According to DD-RSH-CAM, Cr_Ga in CuAu-ordered Ga0.5Al0.5As (atomically ordered alloy) (remark: this charge state isn't settled) has a minimum Cr–As interatomic distance in charge state +1 of 2.47 angstrom, a magnitude of the Cr displacement from its lattice site for defect charge +1 of 0.08 angstrom, a minimum Cr–As interatomic distance in charge state 0 of 2.49 angstrom, a magnitude of the Cr displacement from its lattice site for defect charge 0 of 0.04 angstrom, a minimum Cr–As interatomic distance in charge state -1 of 2.51 angstrom and a magnitude of the Cr displacement from its lattice site for defect charge -1 of 0.02 angstrom.